crystal	functional	remark	0 K thermochemical limit for the reaction [eV]
process AsFCl(g) + e⁻ → AsCl(g) + F⁺(g) + 2e⁻	PBE0-D3(BJ)//ωB97X-D3(BJ)	not checked against measurements	21.71
the gas-phase dissociative electron attachment e⁻ + WCl5(OiPr) → WCl5⁻ + OiPr	PBE0-D3(BJ)//ωB97X-D3(BJ)	not checked against measurements	-0.43
gas-phase dissociative ionization e⁻ + InMe2(nPr) → InMe2 + nPr⁺ (rearranged) + 2 e⁻	r2SCAN-D4//ωB97X-D3(BJ)	not checked against measurements	9.47
electron-induced heterolytic cleavage CoCl2Br → CoCl2⁺ + Br⁻ in the gas phase	ωB97M-V//ωB97X-D3(BJ)	not checked against measurements	8.57